NiAl (nickel monoaluminide) (Pm-3m, no. 221), Mo solute, chemical potentials bounded by the elemental phases or spontaneous vacancy formation, competing compounds not considered by RPBE on r2SCAN geometries (remark: the same calculation in r2SCAN missed its lab check) -> activation energy for Al-vacancy-mediated diffusion at equilibrium under Ni-rich conditions, referenced to the most stable site 2.59 eV, activation energy for Al-vacancy-mediated diffusion at equilibrium under Al-rich conditions, referenced to the most stable site 4.85 eV
Al<sub>3</sub>Sc (scandium trialuminide) (Pm-3m, no. 221), Si solute, chemical potentials bounded by the elemental phases or spontaneous vacancy formation, competing compounds not considered by PBEsol on r2SCAN geometries (remark: the same calculation in r2SCAN missed its lab check) -> activation energy for Al-vacancy-mediated diffusion at equilibrium under Al-rich conditions, referenced to the most stable site 2.47 eV, activation energy for Al-vacancy-mediated diffusion at equilibrium under Sc-rich conditions, referenced to the most stable site 1.84 eV
TiAl<sub>3</sub> (titanium trialuminide) (I4/mmm, no. 139), Mn solute, chemical potentials bounded by the elemental phases or spontaneous vacancy formation, competing compounds not considered by optB86b-vdW on r2SCAN geometries (remark: the same calculation in r2SCAN missed its lab check; this route is in doubt) -> activation energy for Al-vacancy-mediated diffusion at equilibrium under Ti-rich conditions, referenced to the most stable site 2.59 eV, activation energy for Al-vacancy-mediated diffusion at equilibrium under Al-rich conditions, referenced to the most stable site 4.68 eV
CuAl2 (I4/mcm), dissolved Rh, rich limits set by the pure elements or spontaneous vacancies, ignoring other compounds by DFT (r2SCAN) (remark: this method missed its lab check; this route is in doubt) -> activation energy for Al-vacancy-mediated diffusion at equilibrium under Cu-rich conditions, referenced to the most stable site 2.63 eV, activation energy for Al-vacancy-mediated diffusion at equilibrium under Al-rich conditions, referenced to the most stable site 3.59 eV
RuAl (ruthenium aluminide) (Pm-3m, no. 221), Pt solute, chemical potentials bounded by the elemental phases or spontaneous vacancy formation, competing compounds not considered by PBEsol on r2SCAN geometries (remark: the same calculation in r2SCAN missed its lab check; this route is in doubt) -> activation energy for Al-vacancy-mediated diffusion at equilibrium under Ru-rich conditions, referenced to the most stable site 7.55 eV, activation energy for Al-vacancy-mediated diffusion at equilibrium under Al-rich conditions, referenced to the most stable site 11.30 eV